Computed values

near-interface Ga dangling bond (N3 backbonds) + NH2, SiO2 on polar GaN, depth 0.7 Å in the GaN, Ga-polar (0001) face against SiO2, interface 1 | TASK (remark: one site in one model; shallow levels aren't counted; a lower structure may be missing; the passivant also bonds to other atoms; its depth differs with its charge) | q (E_VBM ≤ EF ≤ E_CBM, GaN): 0.00 e
Mg on Ga's site with added H near the interface of Si3N4 on the polar faces of GaN, depth 5.9 Å in the GaN, Ga-polar (0001) face against Si3N4, interface 1 | HSE06 (remark: one site in one model; shallow levels aren't counted) | q (E_VBM ≤ EF ≤ E_CBM, GaN): 0.00 e
Al2O3/GaN(0001) with S_N near the interface, depth 4.1 Å in the GaN, Ga-polar (0001) face against Al2O3, interface 1 | TASK (remark: one site in one model; shallow levels aren't counted) | q (E_VBM ≤ EF ≤ E_CBM, GaN): 1 e